transition-state theory with Eckart tunneling on ωB97M-V//ωB97X-D3(BJ) run on vapor-phase HF addition to WO₂Cl₂ producing WO(OH)Cl₂F (remark: not checked against measurements; part of the path wasn't followed, so the barrier may be higher; may be far slower at low pressure) finished: base-10 logarithm of the high-pressure-limit probability of reaction per collision at 100 °C = -7.8, base-10 logarithm of the high-pressure-limit probability of reaction per collision at 200 °C = -7.1, base-10 logarithm of the high-pressure-limit probability of reaction per collision at 300 °C = -6.6, base-10 logarithm of the high-pressure-limit probability of reaction per collision at 400 °C = -6.2
r2SCAN+rVV10 run on Fe5 cluster on Cu(100), lowest-energy flat-lying configuration finished: d_min(Fe-Fe) in the cluster = 2.29 angstrom, nearest-neighbour distance to surface Cu = 2.34 angstrom, q_B(cluster) = 0.96 e, cluster-projected net spin moment, Hirshfeld scheme = 16.1 μ_B, cluster–support adhesion energy, E_adh (gas-phase cluster fixed in the adsorbed geometry as reference, positive for binding) = 10.59 eV
r2SCAN ΔSCF on r2SCAN+rVV10 geometries run on bare θ-TaN(0001), ending in Ta, C atom (in C4H12NSi; bonded to 3 H and Si) of reacted SiMe2(NMe2)2 (split into C4H12NSi (on Ta) and C2H6N (on Ta)), adsorbate coverage of 1.12 per nm² (remark: not checked against measurements; the surface is metastable, as it has a lower form; other products may be lower) finished: initial-state part of the C 1s shift (relative to C bonded to 3 H and Si in gaseous SiMe2(NMe2)2, after adding the adsorbate-free surface's work function) = 2.18 eV
transition-state theory on HSE06-D3(BJ)//r2SCAN+rVV10 run on OH-covered a-SiO₂ with 4.1 OH sites per nm², reaction (O)2Zr(C5H5)(NMe2)* + H2O → (O)2Zr(C5H5)(OH)* + HNMe2 (co-reactant's ligand exchange; following O-H* + ZrCp(NMe2)3 → O-Zr(C5H5)(NMe2)2* + HNMe2 and then O-H* + O-Zr(C5H5)(NMe2)2* → (O)2Zr(C5H5)(NMe2)* + HNMe2; the grafted Zr is bonded to two O of the surface), lateral cell size 1.45 nm² (remark: r2SCAN+rVV10 missed its lab check on barriers; a higher saddle may lie on the way; one patch of a glass that a learned potential made; the reference surface relaxed to a lower form) finished: log10(k/s⁻¹) from the adsorbed state at 300 °C = 5.8, log10(k/s⁻¹) from the adsorbed state at 400 °C = 6.5